[r2SCAN meta-GGA] Na6MgCl8 (space group Fm-3m), (211) surface: surface energy = 0.40 J/m2
[r2SCAN meta-GGA] calcium difluoride(100) surface (space group Pnma): surface energy = 0.74 J/m2 [expt.: CaF2 (Fm-3m): surface energy = 0.45 J/m² (298 K)]
[r2SCAN+rVV10] ZnSb2O4 (space group P42/mbc), (100) surface: surface energy = 0.59 J/m2
[r2SCAN meta-GGA] silicon monophosphide(100) surface (space group P42/m): surface energy = 0.54 J/m2
[r2SCAN meta-GGA] Ta16TiZr3N24(11-21) surface (space group P312): surface energy = 2.50 J/m2
[r2SCAN meta-GGA] BePt6Ir2Si3(0001) surface (space group R3m): surface energy = 1.93 J/m2
[r2SCAN meta-GGA] V3B8(100) surface (space group C2/m): surface energy = 2.81 J/m2
[r2SCAN meta-GGA] Sn3InLaSe5(11-20) surface (space group R3m) (remark: perhaps lowered by a distortion): surface energy = 0.39 J/m2
[r2SCAN+rVV10] BeCdTe2(102) surface (space group I-42d): surface energy = 0.45 J/m2
[r2SCAN+rVV10] Zn2Ta(210) surface (space group Fd-3m): surface energy = 2.59 J/m2
[r2SCAN meta-GGA] olivine-type lithium lutetium orthosilicate(112) surface: surface energy = 1.27 J/m2
[r2SCAN meta-GGA] MoBO3(01-12) surface (space group R-3c): surface energy = 1.51 J/m2
[r2SCAN+rVV10] SnBeLi2Te4(112) surface (space group I-42m) (remark: may be polar): surface energy = 0.46 J/m2
[r2SCAN+rVV10] Zn2BaAs2(201) surface (space group Pnma): surface energy = 0.81 J/m2
[r2SCAN+rVV10] Hf4TaReTe4 (space group Cmmm), (010) surface: surface energy = 0.25 J/m2
[r2SCAN meta-GGA] Zr6N5(10-1) surface (space group C2/m): surface energy = 1.60 J/m2
[r2SCAN meta-GGA] NbPbTl3O5(010) surface (space group Cm): surface energy = 0.42 J/m2
[r2SCAN+rVV10] AuIr9Zr10Ge2Sb8(101) surface (space group Cm) (remark: may be polar): surface energy = 2.02 J/m2
[r2SCAN meta-GGA] AgSe(01-15) surface (space group R-3m): surface energy = 0.14 J/m2
[r2SCAN meta-GGA] Sr4Hf3SiB8O24(01-15) surface (space group R-3): surface energy = 0.92 J/m2
[r2SCAN meta-GGA] low-temperature 2H-barium manganese trioxide(11-20) surface: surface energy = 0.66 J/m2
[r2SCAN meta-GGA] Ti2ReC3 (space group P63/mmc), (10-10) surface: surface energy = 2.39 J/m2
[r2SCAN meta-GGA] hafnium monoboride(001) surface (space group I41/amd): surface energy = 1.87 J/m2
[r2SCAN meta-GGA] ScMg2KSe2S2(01-12) surface (space group P-3m1): surface energy = 0.49 J/m2